DFT results

1. silicon (Si), Se_Si–V_Si complex, charge +1, spin 1/2, about Cs symmetry, nucleus: Se with 3 Si at 2.43 to 2.44 Å, part of the defect, 3.9 Å from the atom with the most spin: r2SCAN on HSE06 geometries net unpaired spin inside the atomic Voronoi polyhedron 0.009 electrons